First-principles data

r²SCAN predicts that NbWAl6 (space group No. 65) has a DOS near E_F (about ±0.4 eV) of 0.326 states/eV per atom.
r²SCAN gives Cr2CN (space group No. 40) a DOS near E_F (about ±0.4 eV) of 0.516 states/eV per atom and an energy relative to the P-6m2 ordering of 7.247 meV per atom.
r²SCAN gives Mg3CdHf4Pd6 (space group Pm) (remark: doubtful: the average over energy may be far from the value at the Fermi level itself, and can even change the other way) a DOS near E_F (about ±0.4 eV) of 0.590 states/eV per atom.
LAK gives HfIrSn (space group No. 62) a DOS near E_F (about ±0.4 eV) of 0.424 states/eV per atom.